Computed values

At the r2SCAN+rVV10 level, NbB (010) deposited on Ca2SnO4 (010), fit 4 (remark: this method failed a lab check: work of separation) shows a work of separation of 3.48 J/m².

At the r2SCAN+rVV10 level, Sb2S3 (100) deposited on CaCN2 (01-12) shows a work of separation of 0.351 J/m², a shortest distance across of 2.87 Å and an interface dipole of 0.685 eV.

At the r2SCAN+rVV10 level, Pm-3m YPd3(100) on I-42d ZnSiAs2(110), fit 2 (remark: this method failed a lab check: work of separation) shows a work of separation of 2.42 J/m².

At the r2SCAN+rVV10 level, MgBr2 (0001) deposited on rhombohedral GeTe (11-20) shows a work of separation of 0.194 J/m², a shortest distance across of 3.70 Å and an interface dipole of -0.133 eV.

At the r2SCAN+rVV10 level, P-3m1 HfTe2(0001) on P63/mmc Ru(10-10), fit 3 shows a work of separation of 1.58 J/m², a shortest distance across of 2.54 Å and a contact potential of -0.0763 eV.

At the r2SCAN+rVV10 level, Cu (100) deposited on ScSe (100) shows a work of separation of 1.49 J/m², a shortest distance across of 2.52 Å and a contact potential of 1.54 eV.

According to r2SCAN+rVV10, V (100) deposited on WSi2 (001) has a work of separation of 5.31 J/m², a shortest distance across of 2.35 Å and a contact potential of -0.851 eV.

At the r2SCAN+rVV10 level, Ge4As2Te7 (0001) deposited on Bi2S3 (100) shows a work of separation of 0.271 J/m² and a shortest distance across of 3.25 Å.

At the r2SCAN+rVV10 level, a film of Cd (0001) on Al2O3 (0001) (corundum structure) (remark: this method failed a lab check: a work of adhesion's change between two substrates) shows a work of separation of 0.810 J/m² and a work of adhesion (at most twice the metal's surface energy) of 0.813 J/m².

According to r2SCAN+rVV10, SrHfO3 (001) deposited on K2Te (110) has a work of separation of 0.784 J/m², a shortest distance across of 2.75 Å and an interface dipole of 0.481 eV.

At the r2SCAN+rVV10 level, a film of Zn (0001) on SrMoO4 (001) (scheelite structure) (remark: this method failed a lab check: a work of adhesion's change between two substrates) shows a work of separation of 0.400 J/m², a work of adhesion (at most twice the metal's surface energy) of 0.399 J/m² and a contact angle of 108 degrees.

At the r2SCAN+rVV10 level, Ag3Sn (001) deposited on Sc3InN (100) shows a work of separation of 2.10 J/m², a shortest distance across of 2.62 Å and a contact potential of 0.996 eV.